We ran a mean-field microkinetic model on RPBE//rev-vdW-DF2 (worse than guessing on published processes) on thermal ALD of TiSi2 on Si-terminated C54-TiSi2(111) from TiBr4, then SiHCl3, then H2 (doses: 10 Pa for 2 s then 100 Pa for 10 s then 100 Pa for 10 s, with 5 s purges) (remark: this model missed its lab check; saturation is unsure, as dense layers rebuild the surface; no growth of TiSi2; that may be false, as this functional puts deposition too far uphill; not yet steady) and found that its net growth per cycle (GPC) of Si at 300 °C is -0.0078 atoms/nm², its net growth per cycle (GPC) of Ti at 300 °C is 0.00 atoms/nm², its net growth per cycle (GPC) of Si at 400 °C is 0.00 atoms/nm² and its net growth per cycle (GPC) of Ti at 400 °C is -0.0093 atoms/nm².